Calculated properties

compound  symmetry  case  functional  remark  result
NiZnAl2(100)  P21/m  12.4-Å-thick slab  PBE  -  mean NN distance 2.489 Å; film thickness measured between the outermost atomic centers 10.98 Å; shortest interatomic distance d_min 2.428 Å
Al5GaN6(10-10)  P31m  14.1-Å-thick slab  r2SCAN  -  mean NN distance 1.859 Å; film thickness measured between the outermost atomic centers 12.57 Å; shortest interatomic distance d_min 1.779 Å
TiSnO4(100)  Pmn21  6.2-Å-thick slab  PBEsol  -  mean NN distance 1.875 Å; film thickness measured between the outermost atomic centers 5.157 Å; shortest interatomic distance d_min 1.780 Å
rhombohedral Al4C3  R-3m  (11-20) surface, 8.4 Å film  PBE  -  mean NN distance 1.966 Å; film thickness measured between the outermost atomic centers 6.903 Å; shortest interatomic distance d_min 1.927 Å
TaW(110)  Cmme  7.9-Å-thick slab  r2SCAN  -  mean NN distance 2.640 Å; film thickness measured between the outermost atomic centers 6.463 Å; shortest interatomic distance d_min 2.525 Å
rock-salt ZrN  Fm-3m  (001) surface, 9.2 Å film  PBE  -  mean NN distance 2.218 Å; film thickness measured between the outermost atomic centers 6.950 Å; shortest interatomic distance d_min 2.141 Å
CoFe  -  (110) film, about 10 Å thick, with Al for the outermost Fe  PBEsol  -  mean NN distance 2.374 Å; z_max − z_min of the atomic positions 8.133 Å; substituent–host NN distance in the slab 2.437 Å
InGa2Al2Sb5  R3m  (11-20) surface, 6.7 Å film  PBE  -  mean NN distance 2.707 Å; film thickness measured between the outermost atomic centers 5.295 Å; shortest interatomic distance d_min 2.674 Å
InGaO3  R-3  (0001) surface, 4.7 Å film  PBEsol  -  mean NN distance 1.994 Å; film thickness measured between the outermost atomic centers 3.039 Å; shortest interatomic distance d_min 1.991 Å
hafnium  -  (10-10) thin film, thickness ≈ 11 Å, Sc substituted for the outermost Hf  PBE  -  mean NN distance 3.089 Å; z_max − z_min of the atomic positions 9.325 Å; substituent–host NN distance in the slab 3.181 Å
VMn  Pm-3m  (110) surface, 8.0 Å film  LDA  doubtful  mean NN distance 2.373 Å; film thickness measured between the outermost atomic centers 5.953 Å; shortest interatomic distance d_min 2.317 Å
NbSi2C3(11-20)  P3m1  6.3-Å-thick slab  PBEsol  -  mean NN distance 1.857 Å; film thickness measured between the outermost atomic centers 4.845 Å; shortest interatomic distance d_min 1.785 Å